Formula & Space group & Case & expt. & Method & Remark & Result \\
\hline
NiCoRu2Ge4 & No. 8 & (010) surface, t_film = 7.5 Å & - & PET-OMat-S (machine-learned potential) & - & specific surface energy 1.44 J/m2 \\
TiErGe & - & (001) film, thickness ~8 Å, Gd replacing the outermost Er atoms & - & LDA+U & - & electronic DOS in a window of about ±0.2 eV centered on the Fermi energy 0.853 states/eV per atom; spin polarization near the Fermi level 13.73 %; maximum local spin moment 6.953 Bohr magnetons \\
Al4NiLa2Ge2 & No. 139 & (101) surface, t_film = 12.4 Å & - & hybrid DFT (HSE06) & doubtful: it includes the strain energy of another functional's geometry & specific surface energy 1.13 J/m2 \\
Mn5Al8 & R3m & - & formation enthalpy = -40.8 kcal/mol (298 K) & DFT (r2SCAN) & doubtful & formation energy -0.17 eV/atom \\